Simulation summary

Within MACE-MPA-0 (machine-learned potential), dhcp Pd (ε_[11-20] = +0.8%, uniaxial) (remark: without LO-TO splitting) is found to have a top zone-centre optical mode of 199 1/cm.

Cd6TeSe5 [Cm] was studied in SCAN+rVV10, where its m_e* equals 0.08 m_0.

Within r2SCAN, CuZn2Ga [P6_3/mmc, hexagonal] is found to have an E_form of -0.01 eV atom⁻¹.

Within HSE06, Ba2SrLa3Ca6 [I4mm, tetragonal] is found to have a calculated band-gap energy of 0.00 eV.

LiBC4As4 [P-43m, cubic] was studied in PBEsol, where its hole conductivity effective mass (directional harmonic mean) equals 2.238 m_0.

Within HSE06, ordered VW0.5Mo0.5 [Fm-3m, cubic] is found to have a softest optical mode frequency at q = 0 (negative if unstable) of 184.4 1/cm.

Within N12, Sc2O2IBr [C2/m, monoclinic] (remark: doubtful) is found to have a m_e* of 2.39 m_0.

TaMnCrS6 [Cm] was studied in PBEsol+DMFT, where its largest screened d-shell local moment in the paramagnetic phase equals 3.013 μB and its highest instantaneous on-site magnetic moment of the d electrons equals 3.263 μB.

Within r2SCAN, Ir2CuAl [P4/mmm, tetragonal] is found to have an electrical resistivity at 300 K of 17.8 micro-ohm cm.

CrAg8 [I4/mmm, tetragonal] was studied in optB88-vdW (remark: doubtful: it includes the strain energy of another functional's geometry), where its E_form equals 0.13 eV atom⁻¹.

Al2AsSbO8 [Cmmm] was studied in LDA, where its E_form equals -2.39 eV atom⁻¹.

Within LDA, ZrTa2Nb2 [C2/m] is found to have a mean density of states in a window of roughly ±0.2 eV centred on E_F of 1.577 states/eV per atom.

Within HSE06, NaCaIrH6 [F-43m, cubic] is found to have an E_form of -0.64 eV atom⁻¹.

Within r2SCAN, LaLiO2 [P6_3/mmc, hexagonal] is found to have a softest optical mode frequency at q = 0 (negative if unstable) of 21.30 1/cm, an average high-frequency dielectric constant of 3.322, a long-wavelength refractive index n_∞ averaged over polarisation directions of 1.823 and a Δn (n_e − n_o) of -0.256.

Within vdW-DF-cx, Sc8Zr2MgZn [I4/mmm, tetragonal] is found to have a calculated band-gap energy of 0.00 eV.

Within r2SCAN, In2PtAg [P4/mmm] is found to have an E_form of -0.21 eV atom⁻¹.

VCrPt4 [Pmmm, orthorhombic] (ε_[010] = +3%, uniaxial) was studied in SevenNet-l3i5 (machine-learned potential), where its E(ε) − E(0) equals 2.492 meV atom⁻¹ and its uniaxial stress σ (positive in tension) equals 1.872 GPa.

Within r2SCAN, LuAl2Si2 [P-3m1, trigonal] ((0001)-plane biaxial strain: +1.6%, cell clamped out of plane) is found to have a softest optical mode frequency at q = 0 (negative if unstable) of 142.8 1/cm.

Within MACE-MPA-0 (machine-learned potential), Ti4N3 [Cmmm, orthorhombic] (ε_[010] = -0.75%, uniaxial) is found to have an E(ε) − E(0) of 0.581 meV atom⁻¹ and a uniaxial stress σ (positive in tension) of -2.288 GPa.

Within MACE-MPA-0 (machine-learned potential), Ni3C [R-3c, rhombohedral] ((0001)-plane biaxial strain: -1.2%) is found to have an E(ε) − E(0) of 2.792 meV atom⁻¹ and an average of the two in-plane principal stresses (tension taken as positive) of -3.859 GPa.

Mg2HgCd3S3Te3 [P31m] was studied in PBEsol, where its polycrystalline transverse sound velocity equals 1.650 km s⁻¹ and its elastic-constant Debye temperature T_D equals 180.5 K.

Föppl-structure LiO ((11-20)-plane biaxial strain: +2%) was studied in r2SCAN, where its softest optical mode frequency at q = 0 (negative if unstable) equals 116.1 1/cm, its average high-frequency dielectric constant equals 2.846 and its long-wavelength refractive index n_∞ averaged over polarisation directions equals 1.687.

Within MACE-MPA-0 (machine-learned potential), KInCl3 [R3, rhombohedral] is found to have a C44 of 8.25 GPa, a Poisson's ratio from the Hill-averaged bulk and shear moduli of 0.334, a longitudinal sound speed in the polycrystalline material of 3.017 km s⁻¹, a polycrystalline transverse sound velocity of 1.507 km s⁻¹ and an elastic-constant Debye temperature T_D of 155.9 K.

Within PBEsol on HSE06 bands with spin–orbit coupling, SrCd2P2 [P-3m1] is found to have an isotropic average of the electron mobility at T = 300 K of 890.5 cm²/Vs, a mobility of electrons within the basal plane at T = 300 K of 985.0 cm²/Vs, a c-axis electron mobility μ_n (300 K) of 701.6 cm²/Vs, a directionally averaged hole mobility at 300 K of 126.6 cm²/Vs, a hole mobility perpendicular to the c axis at 300 K of 150.2 cm²/Vs and a 300 K hole mobility along the crystallographic c axis of 79.58 cm²/Vs.